Calculated properties

1. diamond-cubic Ge, Va_Ge–S_Ge, at the measured lattice, charge -1, spin 1/2, about Cs symmetry, nucleus: Ge with 4 Ge at 2.45 to 2.49 Å, 4.33 Å from the atom with the most spin, mean of 2 alike: PBEsol on HSE06 geometries (remark: probably depends on the cell's size; sensitive to the k-mesh; the isotropic part lacks core polarization) ⁷³Ge Fermi contact hyperfine interaction -6.69 MHz, anisotropic ⁷³Ge hyperfine coupling constant b (A∥ = a + 2b) -1.79 MHz